## pristine a-InGaZnO₄ after substitution of S for 0.9 O/nm², 1.16 nm² slab cell
r2SCAN+rVV10 results
remark: one patch of a glass that a learned potential made
mean Bader charge before the modification (surface Zn bonded to 1 S of the added atoms): 1.30 e
mean Bader charge after the modification (surface Zn bonded to 1 S of the added atoms): 1.17 e
mean length of the intact back bonds to O before the modification (surface Zn bonded to 1 S of the added atoms): 1.970 Å
mean length of the intact back bonds to O after the modification (surface Zn bonded to 1 S of the added atoms): 1.970 Å

## a-SiO₂ with a low mass density, one triplet O2 molecule, transition state with a closest contact of 3.19 Å between two O atoms, at the bottleneck of one cell, centered 3.19 Å from the nearest atom of the glass before insertion
r2SCAN+rVV10 results
remark: the glass is a bond-switching model; the search can miss sites where the gas takes an electron or reacts; what the saddle joins is unconfirmed; the top is approximate, as no saddle converged
harmonic wavenumber of the guest with the glass held still (highest mode): 1640 cm-1
harmonic wavenumber of the guest with the glass held still (2nd highest mode): 70 cm-1
harmonic wavenumber of the guest with the glass held still (3rd highest mode): 40 cm-1
harmonic wavenumber of the guest with the glass held still (4th highest mode): 40 cm-1

## B₂H₆ adsorbate on a bare m-HfO₂(-111) slab, not dissociated, surface concentration 0.76E14 cm-2
r2SCAN+rVV10 results
remark: at best metastable, as a reacted form is lower in r2SCAN+rVV10
shortest bond from adsorbate H to surface Hf: 2.32 Å
largest change in B-H bond length on adsorption: 0.013 Å

## MoF on the (111) surface of molybdenum
r2SCAN+rVV10//rev-vdW-DF2 results
remark: the same calculation in rev-vdW-DF2 missed its lab check
formation energy (against Mo(s), HF(g) and H2(g)): -1.75 eV

## dissociation of adsorbed CH₃CHC(O)CHC into adsorbed CH₂CHC(O)CHC and H on Ru(0001)
rev-vdW-DF2 results
remark: not checked against measurements
reaction energy (each species adsorbed separately): -0.43 eV